| formula | symmetry | method | bulk modulus [GPa] |
|---|---|---|---|
| InAuYLi | F-43m | PET-OMat-S (machine-learned potential) | 73 |